{"compound": "Cl6 K2 Tl1 Y1", "space_group": "No. 14", "method": "r²SCAN+rVV10", "nearest-neighbour Y–Cl distance [Å]": 2.63, "nearest-neighbour K–Cl distance [Å]": 3.08, "nearest-neighbour Tl–Cl distance [Å]": 3.10}
{"compound": "Pd7 Sb2 Zn1", "space_group": "No. 139", "method": "r2SCAN meta-GGA", "450 nm reflectance [%]": 56, "550 nm reflectance [%]": 60, "633 nm reflectance [%]": 62, "650 nm reflectance [%]": 63}
{"compound": "Sr4NiRe2O12", "space_group": "R-3m", "method": "HSE06 hybrid DFT", "calculated E_g^dir [eV]": 3.17, "calculated band gap with SOC [eV]": 3.01}
{"compound": "NdCrB4", "space_group": "Pbam", "method": "r2SCAN meta-GGA", "remark": "4f moments left out", "slope of ln(magnetic moment) vs. ln(volume)": 1.81, "K [GPa]": 190}
{"compound": "K2NbBr6", "space_group": "I4/mmm", "method": "HSE06 hybrid DFT", "calculated VBM–CBM gap [eV]": 1.24}
{"compound": "Br6 Mn1 Rb2 Sr1", "space_group": "No. 225", "method": "HSE06 hybrid DFT", "calculated E_g^dir [eV]": 4.94}
{"compound": "NaSr3BiO6", "space_group": "R-3c", "method": "r2SCAN meta-GGA", "size of the Sr NMR quadrupolar coupling C_Q [MHz]": 33.7, "highest nuclear quadrupole resonance frequency of strontium [MHz]": 5.59, "electric field gradient V_zz at Bi [×10²¹ V/m²]": 0.40, "electric field gradient asymmetry η at the bismuth nucleus": 0.00, "size of the Bi NMR quadrupolar coupling C_Q [MHz]": 4.08, "highest nuclear quadrupole resonance frequency of bismuth [MHz]": 0.680}
{"compound": "Co2 Si4 Y1", "space_group": "No. 62", "method": "r2SCAN meta-GGA", "Y 4d partial density of states at the Fermi level per eV per Y atom": 0.26, "Co 3d partial density of states at the Fermi level per eV per Co atom": 0.31, "Si 3p partial density of states at the Fermi level per eV per Si atom": 0.14}
{"compound": "Ir1 O12 Yb6", "space_group": "No. 148", "method": "r2SCAN meta-GGA", "ΔE_hull [meV per atom]": 0.0, "cohesive energy [eV per atom]": 5.75, "density [g/cc]": 9.71, "E_form (SOC) [eV per atom]": -2.983}
{"compound": "NbNi6Al", "space_group": "P4/mmm", "method": "r2SCAN meta-GGA", "Nb 4d electron count per atom (filled states)": 4.4, "barycentre of the filled part of the Nb 4d band referenced to the Fermi energy [eV]": -3.72, "Ni 3d electron count per atom (filled states)": 8.8, "barycentre of the filled part of the Ni 3d band referenced to the Fermi energy [eV]": -2.27, "Al 3p electron count per atom (filled states)": 2.5, "barycentre of the filled part of the Al 3p band referenced to the Fermi energy [eV]": -4.41}
{"compound": "K1 Nd1 Te2", "space_group": "No. 166", "method": "r²SCAN+rVV10", "hole eff. mass (ab plane) [m₀]": 0.40, "hole effective mass along c [m₀]": 2.0}
{"compound": "Cu3 Eu1 Se3", "space_group": "No. 148", "method": "r2SCAN meta-GGA", "spontaneous magnetization [T]": 0.51, "spin polarization at E_F [%]": 54}